Q: What does HSE06@PBE give for the trigonal Zn₂STe(112̄0) surface (space group P3m1) (4.0 Å film)?
A: The VBM depth below vacuum is 6.51 eV.

Q: What does PBEsol give for the NiAs-type CuSn(101̄0) surface (space group P6₃/mmc) (3.6 Å film)?
A: The ⟨d_NN⟩ is 2.529 Å, the separation of the film's two opposite outermost atomic planes is 1.832 Å and the minimum interatomic distance is 2.484 Å.

In the lab, Ti (phase not stated) shows a mean surface energy of 1.7 J/m² (high temperature, printed temperature unit doubtful).
Q: What does revPBE give for the (111) surface of Ti (space group Fm-3m) (4.7 Å film) (remark: doubtful: it includes the strain energy of another functional's geometry)?
A: The surface energy is 1.71 J/m².

Q: What does PBE give for an As atom occupying a Se lattice site (As_Se) in trigonal Cd₂SSe (space group P3m1) (1 in 9) (remark: doubtful: the moment doesn't fit the electron count, so bands are partly filled on this k-mesh)?
A: The M_tot per cell is 0.515 μB and the maximum spin magnetic moment on a single atom is 0.247 μB.

Q: What does LDA give for a (112̄0) slab of rhombohedral titanium aluminum oxide (TiAlO₃) (space group R3c) (7.4 Å film)?
A: The ⟨d_NN⟩ is 1.846 Å, the separation of the film's two opposite outermost atomic planes is 6.617 Å and the minimum interatomic distance is 1.772 Å.

Task: estimate the PBE result for trigonal Ga₂AlIn₃As₃Sb₃ (space group P31m).
Answer: density of states within about 0.4 eV of the Fermi energy 0.112 states/eV per atom

Task: estimate the PBEsol result for the (100) surface of SnSi2CGe2 (space group Imm2) (3.8 Å film).
Answer: CBM depth below vacuum 4.06 eV

Q: What does rev-vdW-DF2 give for monoclinic Sb₄Se₃Te₃ (space group Cm)?
A: The cell volume per atom is 30.0 A^3/atom.

Q: What does PBEsol give for a (112̄0) slab of rhombohedral magnesium cadmium zinc telluride (MgCd₃ZnTe₅) (space group R3m) (4.5 Å film)?
A: The VBM depth below vacuum is 5.50 eV.

Task: estimate the PBE result for the neutral O vacancy (V_O) in delafossite silver aluminum oxide (space group R3̄m) (28-atom cell, from the pure elements).
Answer: formation energy E_f 4.40 eV

Task: estimate the SevenNet-l3i5 (machine-learned potential) result for tetragonal hafnium tin sulfide (HfSnS₄) (space group P4̄2₁m).
Answer: ΔE_f -0.85 eV/atom

Q: What does PBE give for a neutral Co interstitial in CoCuSi4 (space group R-3m) (24-atom cell)?
A: The maximum host-atom displacement is 2.372 Å.